{"compound": "α-cristobalite SiO2(101) with a single-silanol density of 4.9 nm⁻²", "system": "band of the antisymmetric C-H stretch of CH3 bonded to N (the 3rd highest in wavenumber of 3 such; one mode per cell) at the reacting site after the step Hf-O-H* + SiH(NMe2)3 → Hf-O-SiH(NMe2)2* + HNMe2 (earlier: HfCl4 binds at O-H and loses Cl as HCl, then H2O replaces the grafted group's Cl with OH, releasing HCl (three times)), in-plane cell area of 1.6 nm²", "method": "GGA-PBEsol", "remark": "not checked against measurements; the product may have lower forms", "absolute IR intensity A per cell (E-field perpendicular to the surface) [km/mol]": 0.4}
{"compound": "otherwise hydrogen-terminated Si(110) surface", "system": "band of the Si-H stretch of SiH3 bonded to Si (one mode per cell) at the reacting site after the step Si2H6(g) → SiH3* + SiH3* (at two bonded surface atoms (bare Si and bare Ge)), in-plane cell area of 1.3 nm²", "method": "GGA-PBEsol", "remark": "not checked against measurements; the product may have lower forms", "absolute IR intensity A per cell (E-field perpendicular to the surface) [km/mol]": 0.0}